DFT results

- Y2MgSnO6 [R3]: DFT-r2SCAN ⟨q_Bader⟩(Y) 2.24 e, ⟨q_Bader⟩(Mg) 1.76 e, ⟨q_Bader⟩(Sn) 2.51 e, ⟨q_Bader⟩(O) -1.46 e
- CoNiB [Fmmm]: DFT-r2SCAN ⟨q_Bader⟩(Co) 0.23 e, ⟨q_Bader⟩(Ni) 0.06 e, ⟨q_Bader⟩(B) -0.28 e
- ScInCl4 [Pbcn, #60]: r2SCAN+rVV10 ⟨q_Bader⟩(Sc) 2.00 e, ⟨q_Bader⟩(In) 0.85 e, ⟨q_Bader⟩(Cl) -0.71 e
- La6Fe13Sn [I4/mcm, #140]: DFT-r2SCAN ⟨q_Bader⟩(La) 1.02 e, ⟨q_Bader⟩(Fe) -0.31 e, ⟨q_Bader⟩(Sn) -2.02 e
- C11H20Cl3GaN2 [P-1, #2]: r2SCAN+rVV10 ⟨q_Bader⟩(N) -1.31 e, ⟨q_Bader⟩(H) 0.03 e, ⟨q_Bader⟩(Ga) 1.59 e, ⟨q_Bader⟩(C) 0.21 e, ⟨q_Bader⟩(Cl) -0.64 e
- K3NaMo2O8 [C2/c, #15]: DFT-r2SCAN ⟨q_Bader⟩(K) 0.87 e, ⟨q_Bader⟩(Na) 0.90 e, ⟨q_Bader⟩(Mo) 2.66 e, ⟨q_Bader⟩(O) -1.10 e
- MoMnAl2 [P4mm, #99]: DFT-r2SCAN ⟨q_Bader⟩(Mo) -0.79 e, ⟨q_Bader⟩(Mn) -1.09 e, ⟨q_Bader⟩(Al) 0.94 e
- Cs2Ca2NpS6 [C2/m, #12]: r2SCAN+rVV10 ⟨q_Bader⟩(Cs) 0.82 e, ⟨q_Bader⟩(Ca) 1.51 e, ⟨q_Bader⟩(Np) 2.04 e, ⟨q_Bader⟩(S) -1.12 e
- Hf4AgAu [P4/mmm, #123]: DFT-r2SCAN ⟨q_Bader⟩(Ag) -1.19 e, ⟨q_Bader⟩(Au) -1.50 e
- TaRuIrGa [I-4m2, #119]: DFT-r2SCAN ⟨q_Bader⟩(Ta) 1.56 e, ⟨q_Bader⟩(Ru) -0.69 e, ⟨q_Bader⟩(Ir) -1.33 e, ⟨q_Bader⟩(Ga) 0.46 e
- Pd6Pt3Zn [P2_1/m, #11]: DFT-r2SCAN ⟨q_Bader⟩(Pd) -0.01 e, ⟨q_Bader⟩(Pt) -0.16 e, ⟨q_Bader⟩(Zn) 0.56 e
- Cs2NaTaSe4 [Fddd, #70]: r2SCAN+rVV10 ⟨q_Bader⟩(Cs) 0.81 e, ⟨q_Bader⟩(Na) 0.84 e, ⟨q_Bader⟩(Ta) 1.80 e, ⟨q_Bader⟩(Se) -1.06 e
- marcasite-type ruthenium diantimonide: DFT-r2SCAN ⟨q_Bader⟩(Ru) -0.40 e, ⟨q_Bader⟩(Sb) 0.20 e
- C4H5N2SCl [Cmcm, #63]: r2SCAN+rVV10 ⟨q_Bader⟩(C) 0.45 e, ⟨q_Bader⟩(H) 0.31 e, ⟨q_Bader⟩(N) -1.34 e, ⟨q_Bader⟩(S) 0.10 e, ⟨q_Bader⟩(Cl) -0.76 e
- CaWB3 [P21/m]: DFT-r2SCAN ⟨q_Bader⟩(Ca) 1.23 e, ⟨q_Bader⟩(W) 0.85 e, ⟨q_Bader⟩(B) -0.69 e
- barium orthogermanate [P2_1/c, #14]: DFT-r2SCAN ⟨q_Bader⟩(Ba) 1.61 e, ⟨q_Bader⟩(Ge) 2.37 e, ⟨q_Bader⟩(O) -1.39 e
- La2Ir3Ge5 [Ibam, #72]: DFT-r2SCAN ⟨q_Bader⟩(La) 1.59 e, ⟨q_Bader⟩(Ir) -1.12 e, ⟨q_Bader⟩(Ge) 0.04 e
- Ca2Au3 [P4/mbm, #127]: DFT-r2SCAN ⟨q_Bader⟩(Ca) 1.44 e, ⟨q_Bader⟩(Au) -0.96 e
- CaPd3Ti4O12 [Im-3, #204]: DFT-r2SCAN ⟨q_Bader⟩(Ca) 1.61 e, ⟨q_Bader⟩(Pd) 0.97 e, ⟨q_Bader⟩(Ti) 2.36 e, ⟨q_Bader⟩(O) -1.16 e
- C7H13ClOPdS [P-1, #2]: r2SCAN+rVV10 ⟨q_Bader⟩(Pd) 0.46 e, ⟨q_Bader⟩(H) 0.05 e, ⟨q_Bader⟩(C) 0.08 e, ⟨q_Bader⟩(O) -1.22 e, ⟨q_Bader⟩(S) 0.09 e, ⟨q_Bader⟩(Cl) -0.54 e
- Ca3Hg2 [P4/mbm, #127]: DFT-r2SCAN ⟨q_Bader⟩(Ca) 1.25 e, ⟨q_Bader⟩(Hg) -1.87 e
- Y8C3Se4S [R-3m, #166]: DFT-r2SCAN ⟨q_Bader⟩(Y) 1.81 e, ⟨q_Bader⟩(C) -2.34 e, ⟨q_Bader⟩(Se) -1.46 e, ⟨q_Bader⟩(S) -1.61 e
- TaPdZn2 [P4/mmm, #123]: DFT-r2SCAN ⟨q_Bader⟩(Ta) 0.55 e, ⟨q_Bader⟩(Pd) -0.51 e, ⟨q_Bader⟩(Zn) -0.02 e
- La2Ir4GaSi3 [P-4m2, #115]: DFT-r2SCAN ⟨q_Bader⟩(La) 1.62 e, ⟨q_Bader⟩(Ir) -1.52 e, ⟨q_Bader⟩(Ga) 0.50 e, ⟨q_Bader⟩(Si) 0.78 e
- SrNiPdO4 [Imma, #74]: r2SCAN+U ⟨q_Bader⟩(Sr) 1.59 e, ⟨q_Bader⟩(Ni) 1.29 e, ⟨q_Bader⟩(Pd) 1.45 e, ⟨q_Bader⟩(O) -1.08 e
- Mn2VAl [P4/mmm]: DFT-r2SCAN ⟨q_Bader⟩(Mn) -0.49 e, ⟨q_Bader⟩(V) 0.57 e, ⟨q_Bader⟩(Al) 0.42 e
- V2Fe4GeSi [P4/mmm, #123]: DFT-r2SCAN ⟨q_Bader⟩(V) 0.97 e, ⟨q_Bader⟩(Fe) -0.31 e, ⟨q_Bader⟩(Ge) -0.43 e, ⟨q_Bader⟩(Si) -0.27 e
- MnIn3O6 [R-3, #148]: r2SCAN+U ⟨q_Bader⟩(Mn) 1.78 e, ⟨q_Bader⟩(In) 1.96 e, ⟨q_Bader⟩(O) -1.28 e
- Rb2AmO4 [I4/mmm, #139]: DFT-r2SCAN ⟨q_Bader⟩(Rb) 0.86 e, ⟨q_Bader⟩(Am) 2.53 e, ⟨q_Bader⟩(O) -1.06 e
- La8IrAl2 [C2/m, #12]: DFT-r2SCAN ⟨q_Bader⟩(La) 0.72 e, ⟨q_Bader⟩(Ir) -2.39 e, ⟨q_Bader⟩(Al) -1.67 e
- Ca3Au2Zn9 [Immm]: DFT-r2SCAN ⟨q_Bader⟩(Ca) 1.38 e, ⟨q_Bader⟩(Au) -1.06 e, ⟨q_Bader⟩(Zn) -0.22 e
- C11H10F3IN2O3S [P-1, #2]: r2SCAN+rVV10 ⟨q_Bader⟩(F) -0.68 e